Computed values

## ZnAg2GeTe4 [I-42m]
r2SCAN+rVV10 results
electric field gradient (EFG) Vzz at germanium nuclei: 0.73 ×10²¹ V/m²
ηQ(Ge): 0.00
absolute value of eQV_zz/h at the germanium nucleus: 3.48 MHz
Ge NQR frequency ν_NQR (highest line): 0.580 MHz
electric field gradient (EFG) Vzz at tellurium nuclei: 47.5 ×10²¹ V/m²
ηQ(Te): 0.53

## K2IrI6O18 [R-3]
r2SCAN results
electric field gradient (EFG) Vzz at potassium nuclei: 1.98 ×10²¹ V/m²
ηQ(K): 0.00
absolute value of eQV_zz/h at the potassium nucleus: 2.89 MHz
K NQR frequency ν_NQR (highest line): 1.44 MHz
electric field gradient (EFG) Vzz at iodine nuclei: -56.3 ×10²¹ V/m²
ηQ(I): 0.29

## NpZnBa2O6 [Fm-3m]
r2SCAN+U results
electric field gradient (EFG) Vzz at barium nuclei: 0.00 ×10²¹ V/m²
electric field gradient (EFG) Vzz at zinc nuclei: 0.029 ×10²¹ V/m²
ηQ(Zn): 0.00
absolute value of eQV_zz/h at the zinc nucleus: 0.086 MHz
Zn NQR frequency ν_NQR (highest line): 0.026 MHz
electric field gradient (EFG) Vzz at oxygen nuclei: 3.88 ×10²¹ V/m²

## Al3Au3Ca [P2_1/m]
r2SCAN results
electric field gradient (EFG) Vzz at calcium nuclei: -1.55 ×10²¹ V/m²
ηQ(Ca): 0.93
absolute value of eQV_zz/h at the calcium nucleus: 1.53 MHz
Ca NQR frequency ν_NQR (highest line): 0.298 MHz

## ZrHf2Si2 [P4/mbm]
r2SCAN results
electric field gradient (EFG) Vzz at hafnium nuclei: 0.36 ×10²¹ V/m²
ηQ(Hf): 0.60
absolute value of eQV_zz/h at the hafnium nucleus: 29.2 MHz
Hf NQR frequency ν_NQR (highest line): 6.03 MHz
electric field gradient (EFG) Vzz at zirconium nuclei: 1.08 ×10²¹ V/m²
ηQ(Zr): 0.00

## strontium nitride chloride (Sr2NCl) [R-3m]
r2SCAN results
electric field gradient (EFG) Vzz at strontium nuclei: 2.99 ×10²¹ V/m²
ηQ(Sr): 0.00
absolute value of eQV_zz/h at the strontium nucleus: 22.1 MHz
Sr NQR frequency ν_NQR (highest line): 3.68 MHz
electric field gradient (EFG) Vzz at nitrogen nuclei: 1.12 ×10²¹ V/m²
ηQ(N): 0.00

## BiCdBF10 [P2_1/c]
r2SCAN results
electric field gradient (EFG) Vzz at bismuth nuclei: 15.0 ×10²¹ V/m²
ηQ(Bi): 0.23
absolute value of eQV_zz/h at the bismuth nucleus: 153 MHz
Bi NQR frequency ν_NQR (highest line): 25.4 MHz
electric field gradient (EFG) Vzz at cadmium nuclei: 3.04 ×10²¹ V/m²
ηQ(Cd): 0.51

## Pd8V2Sb [C2/m]
r2SCAN results
electric field gradient (EFG) Vzz at vanadium nuclei: 1.68 ×10²¹ V/m²
ηQ(V): 0.67
absolute value of eQV_zz/h at the vanadium nucleus: 2.12 MHz
V NQR frequency ν_NQR (highest line): 0.432 MHz
electric field gradient (EFG) Vzz at antimony nuclei: -9.16 ×10²¹ V/m²
ηQ(Sb): 0.81